{"formula": "TaNb2N3", "sg": "P-6m2, hexagonal", "case": "+2% strain applied along the [11-20] axis", "xc": "PBEsol", "density of states within about 0.2 eV of the Fermi energy [states/eV per atom]": 0.088, "E(ε) − E(0) [meV/atom]": 6.546, "uniaxial stress (+ tensile, − compressive) [GPa]": 10.05}